Computed values

Crystal  Space group  Case  Theory  Result
ordered ZnS<sub>0.2</sub>Te<sub>0.1</sub>Se<sub>0.7</sub>  No. 1  small pair separation  HSE06  unit-cell edge length a 10.64 Å; b-axis length 10.64 Å; cell parameter along the c axis 10.64 Å; shortest Te···Te pair distance d<sub>min</sub> 4.034 Å
Ba<sub>2</sub>Ag<sub>4</sub>Bi<sub>3</sub>Sb  No. 21  Ge replacing Bi (5-fold site), 1 in every 9 substituted  PBEsol  unit-cell edge length a 6.912 Å; b-axis length 6.875 Å; cell parameter along the c axis 11.48 Å; average of the 5 shortest interatomic distances from the doping site 2.589 Å; atomic volume change ΔΩ/Ω<sub>0</sub> -1.891 %